According to r2SCAN meta-GGA, Al₃Sc (L12, Cu3Au structure type), Σ5 (210)[001] symmetric tilt GB, S on Al site (lowest-energy site, one solute atom per 1.12 nm²) has a shortest S-Al distance from the solute of 2.26 Å, a shortest S-Sc distance from the solute of 2.70 Å and a Voronoi volume of the S solute of 17.0 Å³.
According to r2SCAN+rVV10, S substituting for Cu at the coincidence interface of Al-terminated θ-CuAl2(001) with two sheets of graphene (most stable site, one solute atom per 1.08 nm², matched at 3:20 surface cells, rotated by 15°, graphene strained by 3.5% and -0.4%) (remark: an idealized interface, with no sites tried inside the graphene) has a shortest S-Al distance from the solute of 2.43 Å, a shortest S-C distance from the solute of 3.12 Å and a Voronoi volume of the S solute of 18.5 Å³.
According to r2SCAN meta-GGA, S substituting for Cu at the Σ5 (310)[001] symmetric tilt grain boundary in θ-CuAl₂ (lowest-energy site, one solute atom per 0.91 nm²) has a shortest S-Al distance from the solute of 2.33 Å, a shortest S-Cu distance from the solute of 2.33 Å, a Bader charge of the S solute of -1.82 e and a Voronoi volume of the S solute of 14.7 Å³.